According to rev-vdW-DF2, HfSn4S8Se2 (P3m1) has a ΔEf of -0.70 eV atom⁻¹.
At the evGW@r2SCAN level, NiMoF6 (R-3) (+2.4% uniaxial strain along [0001], other dimensions held) shows a calculated minimum direct energy gap of 4.583 eV.